Calculated properties

We ran r2SCAN on diffusion of the interstitial C along the Σ3 (112)[1-10] symmetric tilt grain boundary in CsCl-type NiAl (remark: not checked against measurements) and found that its point-defect segregation energy from bulk NiAl (negative if exothermic) is -1.16 eV.